Simulation summary

Compound & Symmetry & Functional & Result \\
\hline
UY$_2$Na$_3$S$_6$ & C2/m, no. 12 & r2SCAN meta-GGA & Y 4d orbital occupancy per atom 1.7; U 6d orbital occupancy per atom 2.0; U 5f orbital occupancy per atom 3.2; uranium 5f band centre (filled states only, valence band top at zero) -0.19 eV; S 3p orbital occupancy per atom 4.9; sulfur 3p band centre (filled states only, valence band top at zero) -3.84 eV \\
ZnPtYCa & Amm2, no. 38 & r2SCAN meta-GGA & theoretical E$_g$ (with SOC) 0.00 eV \\
Au$_4$LaGe & Cmcm, no. 63 & r2SCAN meta-GGA & width of the energy range where the principal components of Re ε differ in sign 0.00 eV; interband ε$_2$ averaged over 800–2500 nm 44 \\
Au$_2$ScGe & Cmcm, no. 63 & r2SCAN meta-GGA & interband ε$_2$ averaged over 800–2500 nm 22 \\
GeP$_4$ & P2$_1$/c, no. 14 & r2SCAN meta-GGA & Ge 4s projected DOS at the Fermi level (states/eV per Ge atom) 0.075; Ge 4p projected DOS at the Fermi level (states/eV per Ge atom) 0.10; P 3p projected DOS at the Fermi level (states/eV per P atom) 0.14 \\
Sn$_2$Mg$_6$Ge & P-3m1, no. 164 & r2SCAN meta-GGA & formation energy from the elements -0.3 eV/atom \\
Al$_4$Ac$_3$Si$_6$ & P-3m1, no. 164 & r2SCAN meta-GGA & R(450 nm) 45 %; R(550 nm) 44 %; R(633 nm) 42 %; R(650 nm) 43 % \\
Pd$_8$La$_2$As & Amm2, no. 38 & r2SCAN meta-GGA & imaginary dielectric function ε$_2$ (interband only) at 3 eV 11; imaginary dielectric function ε$_2$ (interband only) at 5 eV 6.6 \\